DFT results

| Formula | Space group | Case | Method | Remark | Result |
|---|---|---|---|---|---|
| cubic InFeRuNb | F-43m | +3% biaxial strain in the (001) plane, other dimensions held | PBEsol+SOC | - | density of states within about 0.2 eV of the Fermi level 0.321 states/eV per atom; mean Fermi velocity 1.858 10⁵ m/s |
| rhombohedral VSeS | R-3m | on the lattice of TaSeS | PBEsol+DMFT | - | largest lasting moment of a d shell in the paramagnet 0.739 μB; largest instantaneous moment of a d shell 1.922 μB; mass enhancement of the quasiparticles 1.660 |
| rhombohedral Ga4CdAs4Se | R3m | - | CHGNet 0.3.0+D3(BJ) (machine-learned potential) | - | volume 24 Å³ per atom |
| Mn3PtNi2 | Pmma | - | HSE06 hybrid DFT | - | density of states within about 0.4 eV of the Fermi level 0.264 states/eV per atom; spin polarisation near the Fermi level -9.92 %; largest spin moment on one atom 4.030 μB |
| tetragonal CuNi6Ru | P4/mmm | - | r2SCAN meta-GGA | - | net moment 0.7 μB per atom |
| TiSi2O6 | C2 | - | rigid-ion Morse (force field) | - | volume 14 Å³ per atom |
| rhombohedral Ti2LiC | R-3m | - | r2SCAN meta-GGA | - | density of states within about 0.2 eV of the Fermi level 0.439 states/eV per atom; mean Fermi velocity 3.013 10⁵ m/s; spin polarisation near the Fermi level -61.88 %; largest spin moment on one atom 0.276 μB |
| Ga4AlB3As8 | Pmm2 | - | GGA-PBEsol | - | calculated band gap 0.2 eV |
| hexagonal GaRhGd | P-62m | - | OFR2 | - | net moment 2.4 μB per atom |
| triclinic Ti7Hf2C6 | P1 | - | GGA-PBEsol | - | energy of formation -0.8 eV per atom |
| tetragonal ZnPt2Fe | P4/mmm | -1.2% biaxial strain in the (001) plane | r2SCAN meta-GGA | - | net moment 0.9 μB per atom |
| monoclinic CdPb3SSe3 | Cm | - | HSE06 hybrid DFT | - | calculated band gap 1.2 eV |
| Zr4CrC2N3 | I4mm | - | HSE06 hybrid DFT | not the ground state; doubtful | volume 12 Å³ per atom |
| MgS | P3m1 | - | HSE06 hybrid DFT | - | calculated smallest direct gap 4.544 eV |
| CrRu2Ir6 | C2/m | -0.8% biaxial strain in the (001) plane | HSE06 hybrid DFT | - | calculated band gap 0.0 eV |
| rhombohedral ordered SnS1.5Se0.25Te0.25 | R3m | - | r2SCAN meta-GGA | - | energy of formation -0.4 eV per atom |
| Ti3Ru2Ir | I4/mmm | I4/mmm order with 56% unlike pairs | GGA-PBEsol | - | density of states within about 0.4 eV of the Fermi level 0.891 states/eV per atom; energy relative to the P4/mmm order -4.701 meV/atom |
| LiAuAl2Se4 | I-42m | - | r2SCAN meta-GGA | - | volume 24 Å³ per atom |
| Cr2Ga2SeS5 | Cm | spins ferromagnetic | HSE06 hybrid DFT | - | net moment 0.6 μB per atom |
| rhombohedral MoCsBr6 | R-3m | - | MS0 | doubtful: it includes the strain energy of another functional's geometry | energy of formation -1.0 eV per atom |
| Sr3NiO4 | Pm-3m | - | MACE-MPA-0 (machine-learned potential) | not the ground state | volume 16 Å³ per atom |
| stannite-type InMn2CuSe4 | - | -1% uniaxial strain along [110] | HSE06 hybrid DFT | - | mean electron mass 0.20 electron masses |
| cubic Pd4AuSc | F-43m | - | r2SCAN meta-GGA | - | calculated band gap 0.0 eV |
| monoclinic C18H12N2Te2 | C2 | - | rVV10 | - | mean electron mass 1.12 electron masses |